DFT results

1. Al1 Cs1 F6 Mn1 (#74): PBE+U ΔEf -3.46 eV per atom
2. Ba1 Hf4 O12 Pb1 Sr2 (#139), 10 GPa: PBE calculated direct band gap 3.885 eV
3. O6 Pb2 Ta1 Y1 (#25): MACE-MPA-0 (machine-learned potential) V/N 16.2 Å3/atom
4. tetragonal BaTiO3, 7.5 GPa: HSE06 calculated direct band gap 3.568 eV [observed: BaTiO3 (tetragonal, P4mm) at ambient pressure: smallest direct gap 3.13 eV (single crystal, 298 K, from k^2 extrapolation, optical absorption edge)]
5. Mo1 S1 Se1, 2D sheet: HSEsol (remark: doubtful) EA 4.41 eV
6. Al1 Ga3 Sb4 (#38), uniaxial [010] strain of -2%: PET-MAD-S 1.6 (machine-learned potential) V/N 28.8 Å3/atom
7. Al1 La1 S3 (#119), lattice parameters set to LaAlSe3 values: PBEsol mean distance to the closest neighbouring atom 2.610 Å, average S-site bond length (first coordination sphere) 2.661 Å
8. Cr2 F2 Ge1 O4 (#62), lattice parameters set to V2GeO4F2 values: r2SCAN total magnetic moment per atom 0.67 Bohr magnetons per atom
9. MoReS3Se (Pm): r2SCAN+D3(BJ) ΔEf -0.67 eV per atom
10. Ge1 O8 Sn3 (#47), biaxial ε∥ = -1.5%, (001) plane: PET-OMat-S (machine-learned potential) V/N 11.6 Å3/atom
11. Pt1 S2 Se2 Ti1 (#156), lattice parameters set to SnPtS2Se2 values: PBE+D3(BJ) mean distance to the closest neighbouring atom 2.488 Å, average Ti-site bond length (6 nearest neighbors) 2.544 Å
12. Ba2HfZrO6 (P4/mmm): PBE electron effective mass m* 0.51 m_0
13. Co1 Fe6 Ni1 (#38), biaxial ε∥ = +1%, (001) plane: r2SCAN total magnetic moment per atom 2.36 Bohr magnetons per atom
14. Ba2 O9 Pb1 Sn3 (#123), 7.5 GPa: PBE electron effective mass m* 0.22 m_0
15. Mo1 S3 Se3 Sn2 (#156): PBE (remark: doubtful) electronic DOS in a window of about ±0.2 eV centered on the Fermi energy 0.224 states/eV per atom
16. In1 N2 Sc1 (#12), uniaxial [001] strain of +0.8%: SevenNet-l3i5+D3(BJ) (machine-learned potential) total energy per atom referenced to zero strain 0.545 meV/atom, uniaxial stress (+ tensile, − compressive) 1.826 GPa